DFT results

crystal	space group	system	method	result
cubic Nb3Al2C	P4132	boron incorporated on the carbon sublattice (B_C), substituted fraction x = 1/4	r²SCAN	lattice parameter a 7.120 angstrom; average distance from the dopant site to its 6 nearest neighbors 2.268 angstrom; change in cell volume per atom 1.054 %
monoclinic ordered In0.875Ga0.125P0.875Sb0.125	Cm	-	r²SCAN	lattice parameter a 27.52 angstrom; unit-cell parameter b 4.190 angstrom; c 7.270 angstrom
Si3C	R3	N substituting for C (site 3 of 3), 1 in 12	r²SCAN	lattice parameter a 5.945 angstrom; c 17.48 angstrom; mean dopant–nearest-neighbour distance 1.745 angstrom; change in cell volume per atom 1.146 %
breyite (monocalcium silicate)	P-1	indium incorporated on the calcium sublattice (In_Ca) (site 3 of 3), substituted fraction x = 1/6	r²SCAN	lattice parameter a 6.688 angstrom; unit-cell parameter b 6.708 angstrom; c 9.341 angstrom; average distance from the dopant site to its 6 nearest neighbors 2.466 angstrom; change in cell volume per atom 1.210 %
tetragonal RhCo8S8	I4/mmm	iron incorporated on the cobalt sublattice (Fe_Co), substituted fraction x = 1/16	r²SCAN	lattice parameter a 6.937 angstrom; c 9.813 angstrom; average distance from the dopant site to its 4 nearest neighbors 2.134 angstrom; change in cell volume per atom 0.025 %
orthorhombic ScNiCu	Cmcm	-	r²SCAN	lattice parameter a 3.936 angstrom; unit-cell parameter b 8.755 angstrom; c 5.056 angstrom; density 6.375 g/cm³; mean nearest-neighbour (NN) spacing 2.503 angstrom; minimum nearest-neighbour distance 2.464 angstrom
monoclinic BiSb3Se6	P21/m	bromine incorporated on the selenium sublattice (Br_Se) (site 4 of 6), substituted fraction x = 1/24	r²SCAN	lattice parameter a 11.97 angstrom; unit-cell parameter b 4.110 angstrom; c 12.68 angstrom; mean dopant–nearest-neighbour distance 3.069 angstrom; change in cell volume per atom 1.341 %
monoclinic potassium germanium trichloride	P21/m	gallium incorporated on the germanium sublattice (Ga_Ge), substituted fraction x = 1/6	HSE06	lattice parameter a 5.696 angstrom; unit-cell parameter b 7.074 angstrom; c 8.140 angstrom; average distance from the dopant site to its 3 nearest neighbors 2.268 angstrom; change in cell volume per atom 0.332 %
FeCoNiB3	Cm	Li substituting for Ni (site 2 of 2), 1 in 6	r²SCAN	lattice parameter a 7.284 angstrom; unit-cell parameter b 2.905 angstrom; c 8.889 angstrom; average distance from the dopant site to its 7 nearest neighbors 2.185 angstrom; change in cell volume per atom 0.234 %
ScPtIn2	I4/mmm	-	r²SCAN	lattice parameter a 4.526 angstrom; c 15.90 angstrom; density 9.581 g/cm³; mean nearest-neighbour (NN) spacing 2.910 angstrom; minimum nearest-neighbour distance 2.803 angstrom
tetragonal CuHg2GaTe4	I-42m	nickel incorporated on the copper sublattice (Ni_Cu), substituted fraction x = 1/4	r²SCAN	lattice parameter a 6.281 angstrom; c 12.64 angstrom; average distance from the dopant site to its 4 nearest neighbors 2.554 angstrom; change in cell volume per atom -0.110 %
triclinic RbSnSe2S	P-1	tellurium incorporated on the sulfur sublattice (Te_S), 10% Te doping	r²SCAN	lattice parameter a 6.960 angstrom; unit-cell parameter b 7.382 angstrom; c 7.951 angstrom; average distance from the dopant site to its 2 nearest neighbors 2.818 angstrom; change in cell volume per atom 1.436 %